Calculated properties

rMS-RPBEl run on Al4 Cr1, (101) thin film, about 12 Å thick ({215} on the underlying tetragonal axes), with Ga for the outermost Al (remark: doubtful) finished: work function = 4.18 eV
HSE06 run on (110)-oriented tetragonal Pt1 Ta1 surface (P4/nmm), 7.1 Å film finished: calculated band gap = 0.00 eV; vs experiment: bulk Pt1 Ta1 (phase not stated): band gap 0 eV (a metal, no gap)
r²SCAN run on tetragonal Mg1 O4 V2 (I4₁/amd), Pd at the vanadium position, 1 in 8 (remark: doubtful: the reference from which the result counts may be unsound) finished: change in volume per atom = 2.286 %
r²SCAN run on tetragonal Au2 Mg1 Mn1 (P4/mmm), Zn at the Mn position, 1 in 8 finished: substitution energy = 0.17 eV
LDA run on CaMn2Sb2 (P-3m1), (11-20) surface, 8.3 Å film (remark: not the ground state) finished: net moment = 1.39 μB/atom
LDA run on monoclinic Pt1 Se4 Zr1 (C2/m) finished: calculated smallest direct gap = 0.387 eV
AM05 run on Ruddlesden-Popper Ba₂SnO₄ (I4/mmm), Ag at the Sn position, 1 in 5 finished: net spin moment of the cell = 1 μB, largest spin moment on one atom = 0.277 μB
rMS-RPBEl run on Ni2B (I4/mcm), Cd substituting for Ni, 1 in 16 (remark: doubtful: it includes the strain energy of another functional's geometry) finished: substitution energy = 2.44 eV
PBEsol run on (100)-oriented tetragonal Ga1 Ge1 Pt2 Y1 surface (P4/nmm), 8.3 Å film finished: surface energy = 1.32 J/m2
HSE06 run on monoclinic C2 Ti2 V1 (C2/m), neutral vanadium-site vacancy, 30-atom cell, from the pure elements (remark: doubtful: it includes the strain energy of another functional's geometry) finished: defect formation energy = 4.07 eV
r2SCAN+SOC run on (110)-oriented cubic Mg1 Pt2 Y1 surface (Fm-3m), 4.7 Å film finished: surface energy = 1.05 J/m2
HSE06 run on monoclinic Cu2 Ge1 O4 (C2/c), Zn at the Ge position, 1 in 4 finished: calculated gap between filled and empty levels = 0.469 eV, net spin moment of the cell = 2 μB, largest spin moment on one atom = 0.755 μB